First-principles data

Calculations on barium palladium hydride (BaPdH2) [R-3m] with BEEF-vdW yield a θ_D from elastic constants of 151.5 K. With DFT-LDA, we obtain for C15 TiCo2 [Fd-3m] (+3.6% shear strain between [001] and [110]) a near-Fermi-level density of states (DOS, window half-width ≈ 0.2 eV) of 1.401 states/eV per atom.